Calculated properties

amorphous Sr0.7Zr0.3O1.3 gate dielectric on 4H-SiC / dielectric-dependent PBE0 (remark: a learned potential made the glass) / theoretical dielectric film band gap (Eg): 5.08 eV
amorphous Al0.8Ca0.2O1.02N0.25 on GaN / dielectric-dependent PBE0 (remark: a learned potential made the glass) / theoretical dielectric film band gap (Eg): 5.65 eV
amorphous Zn0.8Si0.2O1.2 on GaN / dielectric-dependent PBE0 (remark: a learned potential made the glass) / theoretical dielectric film band gap (Eg): 4.40 eV
amorphous Hf0.9Mg0.1O1.9 gate dielectric on 4H-SiC / dielectric-dependent PBE0 (remark: a learned potential made the glass) / theoretical dielectric film band gap (Eg): 5.99 eV
amorphous TiO2 gate dielectric on GaN / dielectric-dependent PBE0 (remark: a learned potential made the glass) / theoretical dielectric film band gap (Eg): 4.66 eV
amorphous La0.8Si0.2O1.37N0.15 gate dielectric on GaN / dielectric-dependent PBE0 (remark: a learned potential made the glass) / theoretical dielectric film band gap (Eg): 4.67 eV
amorphous Al0.9La0.1O0.91N0.39 gate dielectric on GaN / dielectric-dependent PBE0 (remark: a learned potential made the glass) / theoretical dielectric film band gap (Eg): 5.17 eV
amorphous Ga0.8Y0.2O1.5 on GaN / dielectric-dependent PBE0 (remark: a learned potential made the glass) / theoretical dielectric film band gap (Eg): 4.91 eV
amorphous B0.7Ba0.3O1.35 gate dielectric on GaN / dielectric-dependent PBE0 (remark: a learned potential made the glass) / theoretical dielectric film band gap (Eg): 7.67 eV
amorphous P0.5Si0.5O1.64N0.41 gate dielectric on GaN / dielectric-dependent PBE0 (remark: a learned potential made the glass) / theoretical dielectric film band gap (Eg): 7.92 eV
amorphous Ti0.8Ta0.2O2.1 gate dielectric on GaN / dielectric-dependent PBE0 (remark: a learned potential made the glass) / theoretical dielectric film band gap (Eg): 4.87 eV
amorphous Sc0.9Sr0.1O1.24N0.14 gate dielectric on GaN / dielectric-dependent PBE0 (remark: a learned potential made the glass) / theoretical dielectric film band gap (Eg): 4.78 eV
amorphous Sm0.9Nb0.1O1.6 on 4H-SiC / dielectric-dependent PBE0 (remark: a learned potential made the glass; 4f levels left out) / theoretical dielectric film band gap (Eg): 5.39 eV
amorphous Si0.9P0.1O2.05 gate dielectric on GaN / dielectric-dependent PBE0 (remark: a learned potential made the glass) / theoretical dielectric film band gap (Eg): 9.72 eV
amorphous AlPO4 gate dielectric on GaN / dielectric-dependent PBE0 (remark: a learned potential made the glass) / theoretical dielectric film band gap (Eg): 9.06 eV
amorphous Sc0.9Mg0.1O1.45 on GaN / dielectric-dependent PBE0 (remark: a learned potential made the glass) / theoretical dielectric film band gap (Eg): 5.97 eV